Simulation summary

PtNi₅ (P6̄m2), (0001) in-plane biaxial strain of +0.75%
functional: HSEsol
remark: doubtful
energy relative to the unstrained cell: 1.145 meV/atom
mean in-plane stress, positive in tension: 2.655 GPa